Mg₁₂B₂₃C (C2/m) (close pair) was studied in r2SCAN, where its d_min(C–C) equals 1.659 Å. Mo₁₀B₅C (Cmme) (middle pair) was studied in r2SCAN, where its d_min(C–C) equals 4.135 Å. Within r2SCAN, Nb₆CS₇ (P1) (close pair) is found to have a d_min(C–C) of 3.175 Å. Within r2SCAN, Sc₄B₇C (Cmmm) (close pair) is found to have a d_min(C–C) of 2.393 Å.